We ran r2SCAN meta-GGA on a neutral vacancy on the Ta sublattice in trigonal TaSiC2 (P3m1, no. 156) (calculated in a cell of 36 atoms) and found that its density of states within about 0.4 eV of the Fermi energy is 0.241 states/eV per atom.

When a substitutional In impurity at the Pt site (next to 2 S and 4 Se) in monoclinic ordered PtS0.5Se1.5 (Pm, no. 6) (x_In = 12.5%) is calculated with PBE+D3(BJ), the density of states within about 0.4 eV of the Fermi energy is 0.236 states/eV per atom.